Computed values

Calculations on the reactant adduct in the vapor-phase ligand-exchange step ZnCl2 + Al(C2H5)3 → Zn(C2H5)Cl + Al(C2H5)2Cl (calculated as a singlet) with ωB97M-V//ωB97X-D3(BJ) (remark: not checked against measurements) yield an enthalpy at 298 K relative to the separated reactants of -64.3 kJ/mol. With PBE0-D3(BJ), we obtain for the gas-phase reaction SeH(NMe2) → SeH + NMe2 a Se-N distance to the leaving ligand in the reactant of 1.839 Å, a total Wiberg-Mayer bond order to the leaving ligand of 0.97, a relaxed force constant of the bond that breaks of 288 N/m, a Bader charge on the leaving ligand in the reactant of -0.31 e and an electronic dissociation energy to unrelaxed fragments of 221 kJ/mol.